Calculated properties

Within r2SCAN+rVV10, the band of the Hf-O stretch of O bonded to Hf and Mo (the lower in wavenumber of 2 such; one mode per cell) at the reacting site after the step O-H* + MoO2Cl2 → O-MoO2Cl* + HCl on amorphous HfO2 with 6.7 OH/nm² (1.2 nm² per periodic cell) (remark: such values missed their lab check in r2SCAN+rVV10; one small patch, and a learned potential made the glass; the product may have lower forms) is found to have a ν̃_harm of 502 cm^-1. Within DFT (PBEsol), the band of the O-H stretch of weakly hydrogen-bonded OH bonded to Si (the lower in wavenumber of 2 such; 4 modes per cell) at the reacting site before the step O-H* + RuCpEt(CO)2 → O-Ru(C5H5)(CO)2* + C2H6 on α-cristobalite SiO2(101) with 4.9 single silanols per nm² (1.6 nm² cell) (remark: such values missed their lab check in r2SCAN+rVV10) is found to have an intensity-weighted mean harmonic frequency of 3490 cm^-1. Hf on Al's site next to interstitial H in θ-Al2O3 (space group C2/m) (charge -1, Cs symmetry, local vibrational mode: the highest of 3) was studied in r2SCAN meta-GGA, where its ν_harm equals 1721 cm^-1, its ω_harm (100-site cell, 1 k-point) equals 1739 cm^-1 and its harmonic wavenumber with deuterium substituted for the hydrogen atom of the defect equals 1239 cm^-1. Within r2SCAN+rVV10, the band of the rock of CH3 bonded to C (4 modes per cell) at the reacting site after the step ZnEt* → Zn* + Et* (earlier: ZnEt2 dissociates at its bond to Et) on clean Ru(0001) (1.0 nm² per periodic cell) (remark: such values missed their lab check in r2SCAN+rVV10; the product may have lower forms) is found to have an intensity-weighted mean harmonic frequency of 998 cm^-1 and a harmonic frequency of the deuterated isotopologue (D replacing H) of 753 cm^-1.